Compound, System, Method, Remark, Result
"borazine adsorbed on hydroxylated α-Al2O3(0001), with 15.3 bridging OH per nm²", associative (non-dissociative) adsorption at 0.73 nm⁻², r²SCAN+rVV10, -, net Bader charge on the adsorbate 0.00 e; vacuum level shift on adsorption 0.01 eV
Ru(C2H5)Cp(CO)2 adsorbed on Ru(0001) precovered with 5.0 C2H5 per nm², in-plane cell area 1.59 nm², rev-vdW-DF2, "the layer rearranges into a higher form than its reference, and a lower one may exist; the search may have missed a lower arrangement of the layer", net Bader charge on the adsorbate -1.09 e; work function change on adsorption 0.10 eV; highest harmonic wavenumber of the adsorbate 3177 cm-1
NO on fluorinated m-HfO2(001) (7.6 bridging F/nm²), associative (non-dissociative) adsorption at 0.95 nm⁻², r²SCAN+rVV10, "one of several forms of this termination; the surface is metastable, as it has a lower form", net Bader charge on the adsorbate 0.01 e; vacuum level shift on adsorption -0.27 eV; magnitude of the adsorbate's Hirshfeld spin moment 0.91 μB
MoCp2 adsorbed on Mo(321), -, rev-vdW-DF2, -, net Bader charge on the adsorbate -1.61 e; work function change on adsorption (one adsorbate per 1.67 nm²) -0.65 eV; highest harmonic wavenumber of the adsorbate 3177 cm-1